rev-vdW-DF2 predicts that the transition state for diffusion of B into the Rh(110) surface (1.6 B atoms/nm², between its most stable site on the surface and that up to 2.15 Å deep) has a vibrational frequency of B in the fixed host (lower of two modes across the path) of 414 cm⁻¹ and a vibrational frequency of B in the fixed host (higher of two modes across the path) of 650 cm⁻¹.